rev-vdW-DF2 run on Hf(HN(CH3)2)Cp(NH) adsorbed on Hf/N-terminated HfN(100) (remark: the program warned about an electronic state) finished: largest Hf-C bond length inside the adsorbate = 2.57 Å, max. C-C bond length (adsorbate) = 1.44 Å